DFT results

At the hybrid DFT (HSE06) level, Cd4AsSe2I (space group #40) shows a volume of 31.4 A^3/atom.